Task: estimate the PBE result for the (100) surface of PtNiGeSi in Pmn21 (7.1 Å film) (remark: doubtful: it includes the strain energy of another functional's geometry).
Answer: surface energy 1.4 J m⁻²

Q: What does RPBE give for the (100) surface plane of orthorhombic GaAl4As5 in No. 44 (film 6.1 angstroms in thickness) (remark: doubtful: it includes the strain energy of another functional's geometry)?
A: The surface energy is 0.7 J m⁻².

Task: estimate the PBE+D3 result for the (11-20) surface plane of trigonal Zn2SeTe in No. 156 (film 4.1 angstroms in thickness) (remark: doubtful: it includes the strain energy of another functional's geometry).
Answer: surface energy 0.4 J m⁻²

Task: estimate the PBE result for the (11-20) surface plane of CuPt-ordered InAlP2 (film 8.0 angstroms in thickness) (remark: doubtful: it includes the strain energy of another functional's geometry).
Answer: surface energy 0.7 J m⁻²

Q: What does PBEsol give for the (11-20) surface plane of trigonal GeSi2C2Sn in No. 156 (film 5.2 angstroms in thickness)?
A: The surface energy is 1.0 J m⁻².

Q: What does PET-OMAD-S (machine-learned potential) give for the (100) surface plane of tetragonal YSc2InN4 in No. 119 (film 11.6 angstroms in thickness)?
A: The surface energy is 1.0 J m⁻².

Q: What does PBEsol give for the (11-20) surface plane of rhombohedral HgZnTe2 in No. 160 (film 4.4 angstroms in thickness)?
A: The surface energy is 0.2 J m⁻².

Q: What does optB88-vdW give for the (100) surface plane of orthorhombic VNbO4 in No. 44 (film 8.0 angstroms in thickness) (remark: doubtful: it includes the strain energy of another functional's geometry)?
A: The surface energy is 0.7 J m⁻².

Q: What does PBE give for the (010) surface of YSc2In2N5 in Imm2 (7.0 Å film)?
A: The surface energy is 0.9 J m⁻².

Task: estimate the PBEsol result for the (11-20) surface of TlGaPAs in R3m (6.2 Å film).
Answer: surface energy 0.6 J m⁻²

Q: What does LDA give for the (11-20) surface of BaTlSiH in P3m1 (11.3 Å film) (remark: doubtful: it includes the strain energy of another functional's geometry)?
A: The surface energy is 0.8 J m⁻².

Q: What does MACE-MPA-0 (machine-learned potential) give for the (10-10) surface plane of cinnabar CdTe (film 9.1 angstroms in thickness)?
A: The surface energy is 0.2 J m⁻².

Task: estimate the r2SCAN result for the (100) surface plane of monoclinic CoNiAl2 in No. 4 (film 9.1 angstroms in thickness) (remark: doubtful: it includes the strain energy of another functional's geometry).
Answer: surface energy 2.0 J m⁻²

Q: What does PBE give for the (11-20) surface plane of rhombohedral Li2SbNbO6 in No. 148 (film 5.2 angstroms in thickness)?
A: The surface energy is 0.8 J m⁻².

Q: What does MACE-MPA-0+D3(BJ) (machine-learned potential) give for the (0001) surface plane of β-Sn3N4 (film 8.6 angstroms in thickness)?
A: The surface energy is 1.5 J m⁻².

Q: What does PBE+SOC give for the (001) surface plane of cubic AuBe in No. 198 (film 4.7 angstroms in thickness) (remark: doubtful: it includes the strain energy of another functional's geometry)?
A: The surface energy is 0.9 J m⁻².

Q: What does LDA give for the (100) surface of TiBrCl in P4/nmm (11.0 Å film)?
A: The surface energy is 0.3 J m⁻².

Task: estimate the MACE-MPA-0 (machine-learned potential) result for the (10-10) surface of HgSe in P3221 (12.4 Å film).
Answer: surface energy 0.2 J m⁻²

Task: estimate the SevenNet-0 (machine-learned potential) result for the (001) surface plane of beta-SbO2 (film 6.5 angstroms in thickness).
Answer: surface energy 0.9 J m⁻²

Q: What does PBEsol give for the (10-10) surface of wurtzite ZnO in P63mc (11.2 Å film)?
A: The surface energy is 1.0 J m⁻².

Task: estimate the PBEsol result for the (001) surface of LiAgF4 in P21/c (8.1 Å film).
Answer: surface energy 0.2 J m⁻²

Q: What does PBEsol give for the (11-20) surface plane of hexagonal FeCo5 in No. 187 (film 3.7 angstroms in thickness)?
A: The surface energy is 2.9 J m⁻².

Task: estimate the LDA result for the (10-10) surface plane of hexagonal Pt2Si (film 22.5 angstroms in thickness) (remark: doubtful: it includes the strain energy of another functional's geometry).
Answer: surface energy 2.1 J m⁻²

Task: estimate the r2SCAN result for the (11-20) surface plane of trigonal Si3CGe2 in No. 156 (film 9.1 angstroms in thickness) (remark: doubtful: it includes the strain energy of another functional's geometry).
Answer: surface energy 0.7 J m⁻²

Task: estimate the PBE result for the (100) surface of NiPdGe2 in Pmn21 (8.8 Å film).
Answer: surface energy 1.2 J m⁻²

Task: estimate the PET-MAD-S 1.6 (machine-learned potential) result for the (010) surface plane of monoclinic Pt2GeSi in No. 11 (film 5.5 angstroms in thickness).
Answer: surface energy 1.4 J m⁻²

Task: estimate the PBEsol result for the (010) surface of TaNbN2 in Imm2 (8.6 Å film) (remark: doubtful: it includes the strain energy of another functional's geometry).
Answer: surface energy 3.5 J m⁻²

Task: estimate the SevenNet-l3i5 (machine-learned potential) result for the (110) surface plane of cubic NbC in No. 216 (film 8.6 angstroms in thickness).
Answer: surface energy 1.7 J m⁻²
In the lab, NbC (Fm-3m) shows a mean surface energy of 2.35 J/m².

Q: What does LDA give for the (11-20) surface plane of trigonal CdZnSe2 in No. 156 (film 6.1 angstroms in thickness)?
A: The surface energy is 0.4 J m⁻².

Q: What does LDA give for the (0001) surface plane of hexagonal La2O3 in No. 164 (film 6.0 angstroms in thickness) (remark: doubtful: it includes the strain energy of another functional's geometry)?
A: The surface energy is 0.9 J m⁻².

Q: What does Stillinger-Weber (force field) give for the (10-10) surface plane of hexagonal CdS (film 14.3 angstroms in thickness)?
A: The surface energy is 0.8 J m⁻².

Q: What does PBE give for the (110) surface plane of orthorhombic Be3ZnO4 in No. 38 (film 3.9 angstroms in thickness) (remark: doubtful: it includes the strain energy of another functional's geometry)?
A: The surface energy is 1.6 J m⁻².